Simulation summary

- single-silanol-terminated (101) surface of α-cristobalite SiO<sub>2</sub> with a hydroxyl density of 4.9 nm⁻², etch step (*O)3SiF + PF3(g) → (*O)2SiF2 + *OPF2 (PF3 breaking the Si-O back bond), 1.63 nm² surface cell: RPBE//r2SCAN+rVV10 (remark: not checked against measurements) energy of adsorption before reaction (negative = favourable) 0.14 eV, energy of the product state with respect to the non-interacting reactants 1.55 eV
- otherwise H-covered Si(001)-2×1 with rebonded SB steps, reaction Sb(CH3)3(g) → Sb(CH3)2* + CH3* (dissociative adsorption) at two neighbouring rebonded atoms at a step's foot (bare Si and bare Si), 4.73 nm² cell: RPBE//r2SCAN+rVV10 (remark: not checked against measurements) ΔE<sub>ads</sub> before reaction (negative if bound) -0.75 eV, overall reaction energy, from the separated reactants to the product -2.20 eV
- hydroxylated monoclinic HfO<sub>2</sub>(-111) with 2.3×10¹⁴ cm⁻² terminal and 2.3×10¹⁴ cm⁻² bridging OH groups, reaction O-H* + SiMe3(NC4H8) → O-SiMe3* + pyrrolidine (first ligand exchange), 1.31 nm² surface cell: HSE06-D3(BJ)//r2SCAN+rVV10 (remark: not checked against measurements) ΔE<sub>ads</sub> before reaction (negative if bound) -1.46 eV, E<sub>rxn</sub> (separated products vs. separated reactants) -1.14 eV, ΔE<sub>rxn</sub> from the separated reactants to the adsorbed products, prior to desorption -1.78 eV, energy required to desorb the gaseous product 0.63 eV
- (2×1) Si<sub>0.5</sub>Ge<sub>0.5</sub>(100) with one hydrogen atom chemisorbed on each atom of the surface dimers, etch step (*Ge)2Si(OH)2 + H2O(g) → (*Ge)Si(OH)3 + *GeH (H2O breaking the Si-Ge back bond; once the site has reacted with 1 H2O), cleavage of the 2.38 Å bond of the Si initially coordinated by O at 1.64 and 1.65 Å and Ge at 2.38 and 2.39 Å, cell area 1.22 nm²: HSE06-D3(BJ)//r2SCAN+rVV10 with a ωB97M-V cluster correction (remark: not checked against measurements; one random arrangement of the alloy) energy of adsorption before reaction (negative = favourable) -0.45 eV, energy of the product state with respect to the non-interacting reactants -0.79 eV
- NH<sub>2</sub>/NH-terminated β-Si<sub>3</sub>N<sub>4</sub>(0001) (6.0 and 6.0 nm⁻², respectively), etch step (*N)2(*NH)Si(NH2) + HF(g) → (*N)(*NH)SiF(NH2) + *NH (HF breaking the Si-N back bond (to *N), with a neighbouring group of the surface as the proton's relay), 1.50 nm² surface cell: RPBE//r2SCAN+rVV10 (remark: not checked against measurements) adsorption energy of the reactant in the initial state, negative when bound -0.44 eV
- H-terminated Ge(001)-(2×1) except at the reaction site, reaction SiCl2(g) → SiCl2* (addition to dangling bonds; the Si atom bridges the two sites) at the two atoms of one dimer (bare Ge and bare Ge), 2.56 nm² surface cell: rev-vdW-DF2//r2SCAN+rVV10 (remark: not checked against measurements; one of the step's bonds has already formed) ΔE<sub>ads</sub> before reaction (negative if bound) -1.15 eV